Calculated properties

| crystal | symmetry | case | functional | result |
|---|---|---|---|---|
| La2MnAgAs2O2 | P-4m2 | - | r2SCAN + SOC | orbital moments (spins along c, Mn) 0.013 μB; orbital moments (spins along c, As) 0.007 μB; orbital moments (spins along a, Mn) 0.017 μB; orbital moments (spins along a, As) 0.013 μB |
| V5Co | Cmmm | - | r2SCAN | Young's modulus 190 GPa; universal anisotropy index 0.46 |
| SrEuAu2Sb2 | P-3m1 | recoil-free γ-ray resonance absorption by gold-197 | r2SCAN+rVV10 | quadrupole splitting (Au) 3.90 mm/s; field gradient Vzz (Au) 36.8 ×10²¹ V/m²; field gradient's asymmetry (Au) 0.00 |
| Ni5Pt | Cm | - | r2SCAN + SOC | orbital moments (spins along [1 0 0.59], Pt) 0.082 μB; orbital moments (spins along [−0.07 0 1], Pt) 0.090 μB |